crystal; case; functional; remark; NQCC C_Q for ¹⁷O [MHz]
amorphous InGaZnO4 (a-InGaZnO4); "O atom (bonded to 2 In, 1 Ga and 1 Zn; 3.19 Å from the defect) at an O vacancy (charge 0; the missing O was bonded to 1 In and 3 Ga; nearest metals Ga at 1.8 Å, Ga at 2.3 Å, Ga at 2.3 Å, In at 2.4 Å and Ga at 3.6 Å)"; LAK on r2SCAN geometries; "such values missed their lab check; a learned potential made the glass; it may ionize in a larger cell"; 2.65